First-principles data

We ran PBEsol on the (010) facet of LaAu (Cmcm, #63) (film thickness 17.0 Å) and found that its average nearest-neighbor distance ⟨dNN⟩ is 3.092 Å, its film thickness t from the outermost nuclear positions is 14.39 Å and its smallest interatomic separation is 3.027 Å.